Simulation summary

| crystal | case | functional | remark | result |
|---|---|---|---|---|
| formation of NH2NH* and H* from N2H4* on the Rh(211) slab with EtCp preadsorbed at a surface density of 1.7 nm⁻² | 1.78 nm² cell | RPBE//rev-vdW-DF2 | not checked against measurements | reaction energy (each species adsorbed separately) -0.37 eV |
| CH2CCHN* → CH2CCN* + H* on Al/Cu-terminated θ-CuAl2(101) | - | optB88-vdW//rev-vdW-DF2 | not checked against measurements; the surface itself rearranges | reaction energy (each species adsorbed separately) 0.74 eV |
| Si2H6(ads) → SiH3SiH2(ads) + H(ads) on C54 TiSi2(111) (Si termination, C6H6 precoverage 1.7 nm⁻²) | 1.82 nm² cell | rev-vdW-DF2 | not checked against measurements; an adsorbed state may be short-lived; it may split as it lands | reaction energy (each species adsorbed separately) -0.25 eV |
| formation of Mo(PF3)5* and NH2* from Mo(NH2)(PF3)5* on the Mo/N-terminated (001) facet of β-phase Mo2N | - | RPBE//rev-vdW-DF2 | this method puts whole depositions too far uphill | reaction energy (each species adsorbed separately) -0.39 eV |
| the reaction CH3CH2OH* → CH2CH2OH* + H* on Ru(0001) precovered with 1.9 (MeCp) per nm² | 1.59 nm² cell | RPBE//rev-vdW-DF2 | not checked against measurements | reaction energy (each species adsorbed separately) 0.12 eV |
| H-Si(100) surface (2×1, 1 H on each dimer atom) | etch step (*Si)2(*SiH)SnH + H(g) → (*Si)2SnH2 + *SiH• (H• breaking the Sn-Si dimer bond, from the Sn side; Sn in place of the reacting Si atom), 1.18 nm² cell | rev-vdW-DF2//r2SCAN+rVV10 | not checked against measurements | reaction energy (from the separated reactants to the product) -1.03 eV |
| dissociation of adsorbed Al(N(CH3)2)2(EtCp) into Al(N(CH3)2)(EtCp) and N(CH3)2, both adsorbed, on Al-terminated NiAl(100) | - | rev-vdW-DF2 | this method puts whole depositions too far uphill; an adsorbate's ring lies on the surface, and has nearly left its metal | reaction energy (each species adsorbed separately) -0.20 eV |
| amorphous SiO2 with an areal OH density of 4.1 groups/nm² | reaction O-H* + O-VCl3* → (O)2VCl2* + HCl (later ligand exchange; following O-H* + VCl4 → O-VCl3* + HCl; the grafted V is bonded to one O and one OH of the surface), 1.45 nm² cell | rev-vdW-DF2//r2SCAN+rVV10 | not checked against measurements; one patch of a glass that a learned potential made | reaction energy (to the separated products) 0.62 eV; reaction energy (to the adsorbed products, before desorption) 0.32 eV; desorption energy of the gaseous product 0.30 eV |